DFT results

PBEsol run on monoclinic Sn5Ge7 (space group P2, #3), phosphorus on the germanium site (site 4 of 4), substituted fraction x = 1/14 finished: density of states within about 0.4 eV of the Fermi energy = 0.172 states/eV per atom
r2SCAN run on Au4In3Sn3Sb2 (space group Cm) finished: density of states within about 0.4 eV of the Fermi energy = 0.378 states/eV per atom
PBEsol run on tetragonal Co3Fe5V8Ta8 (space group P422, #89) finished: density of states within about 0.4 eV of the Fermi energy = 1.230 states/eV per atom, excess enthalpy over a mechanical mixture of P4/nbm TaVCo and P4/nbm TaVFe = 0.448 meV per atom
LDA run on cubic Ir7Zr (space group Fm-3m, #225), neutral hydrogen interstitial defect, supercell of 32 atoms finished: density of states within about 0.4 eV of the Fermi energy = 0.725 states/eV per atom
LDA run on V2NiAu (space group P4/mmm) finished: density of states within about 0.4 eV of the Fermi energy = 1.066 states/eV per atom
r2SCAN run on tetragonal Al8NiZr2 (space group P4/mmm, #123) finished: density of states within about 0.4 eV of the Fermi energy = 0.357 states/eV per atom
PBEsol run on layered perovskite VSr2O4, gadolinium on the vanadium site, substituted fraction x = 1/5 finished: density of states within about 0.4 eV of the Fermi energy = 0.260 states/eV per atom, spin polarisation near the Fermi level = 58.70 %, total magnetization of the cell = 9.324 μ_B, highest spin moment of any atom = 6.659 μ_B
HSE06 run on monoclinic GaY6As2Se3 (space group C2/m, #12), neutral gallium self-interstitial, supercell of 36 atoms finished: density of states within about 0.4 eV of the Fermi energy = 0.272 states/eV per atom
r2SCAN run on rhombohedral IrRu4 (space group R-3m, #166) finished: density of states within about 0.4 eV of the Fermi energy = 0.965 states/eV per atom
HSEsol run on rhombohedral In4Ni (space group R-3m, #166), zinc on the indium site (12-fold site), substituted fraction x = 1/28 finished: density of states within about 0.4 eV of the Fermi energy = 0.342 states/eV per atom
vdW-DF-cx run on rhombohedral GaRuSr2 (space group R3m, #160), neutral gallium on the ruthenium site, supercell of 28 atoms finished: density of states within about 0.4 eV of the Fermi energy = 0.724 states/eV per atom
HSE12 run on monoclinic Al2In2N3Sb (space group Pm, #6), carbon on the nitrogen site (site 3 of 6), substituted fraction x = 1/12 finished: density of states within about 0.4 eV of the Fermi energy = 0.064 states/eV per atom
OFR2 run on TiMo2Al (space group F-43m) finished: density of states within about 0.4 eV of the Fermi energy = 0.902 states/eV per atom
r2SCAN run on monoclinic PdPtTeSe3 (space group Pc, #7) finished: density of states within about 0.4 eV of the Fermi energy = 0.274 states/eV per atom
HSE06 run on hexagonal BiZnTi6 (space group P-6m2, #187), neutral vacant titanium site (site 2 of 2), supercell of 24 atoms finished: density of states within about 0.4 eV of the Fermi energy = 0.706 states/eV per atom
HSE06 run on Mn5Si3-type Zr5Si3 (space group P63/mcm), Fe substituting for Si, 1 in 12 finished: density of states within about 0.4 eV of the Fermi energy = 0.400 states/eV per atom, spin polarisation near the Fermi level = 0.18 %, total magnetization of the cell = 2.919 μ_B, highest spin moment of any atom = 3.075 μ_B
PBEsol run on LaRh6Sn4 (space group P-6m2) finished: density of states within about 0.4 eV of the Fermi energy = 0.489 states/eV per atom
r2SCAN run on RhCo3PtAg (space group Cm) finished: density of states within about 0.4 eV of the Fermi energy = 0.822 states/eV per atom, spin polarisation near the Fermi level = -63.40 %, highest spin moment of any atom = 2.137 μ_B
HISS run on monoclinic Cu2Pd3 (space group C2/m, #12) (remark: doubtful: the k-mesh, or the interpolation on it, may be too coarse) finished: density of states within about 0.4 eV of the Fermi energy = 0.497 states/eV per atom
r2SCAN run on tetragonal Ba4As (space group I4/m, #87), neutral vacant arsenic site, supercell of 25 atoms finished: density of states within about 0.4 eV of the Fermi energy = 1.052 states/eV per atom
r2SCAN run on trigonal In3Pd2 (space group P-3m1, #164) finished: density of states within about 0.4 eV of the Fermi energy = 0.266 states/eV per atom
r2SCAN run on IrAl6Si2 (space group P31m), neutral Al vacancy (4-fold site), 27-atom cell finished: density of states within about 0.4 eV of the Fermi energy = 0.278 states/eV per atom
LDA (VWN) run on orthorhombic Zn5Pt5La2 (space group Pmmm, #47), neutral vacant zinc site (next to 4 Pt and 4 Zn), supercell of 24 atoms finished: density of states within about 0.4 eV of the Fermi energy = 0.457 states/eV per atom
r2SCAN run on VMnCoSi (space group F-43m) (remark: doubtful) finished: density of states within about 0.4 eV of the Fermi energy = 0.479 states/eV per atom, spin polarisation near the Fermi level = 95.78 %, highest spin moment of any atom = 1.036 μ_B